ScAlO$_3$ (R3), R3 site ordering, fraction of unlike pairs = 50% by PBEsol → energy relative to the R3c ordering 35.04 meV per atom
GaAlO$_3$ (R32), R32 site ordering, fraction of unlike pairs = 75% by PBEsol → energy relative to the R3c ordering 6.940 meV per atom